Cr3Si-type Mo3Si, indium at the silicon position (In_Si), 25% In; HSE; density of states within about 0.4 eV of the Fermi level: 0.388 states/eV per atom
Y8Ge3PS4 (R-3m), neutral germanium interstitial (Ge_i), 32-atom cell; LDA; density of states within about 0.4 eV of the Fermi level: 0.266 states/eV per atom
MgFeAlO4 (Imma), Cl substituting for O (next to 2 Al, 1 Fe and 1 Mg), 1 in 16; HSE; net spin moment of the cell: 1 μB; largest spin moment on one atom: 4.173 μB
ZrWN2 (P-6m2), neutral tungsten interstitial (W_i), 32-atom cell, from the pure elements; GGA-PBEsol; defect formation energy: 4.1 eV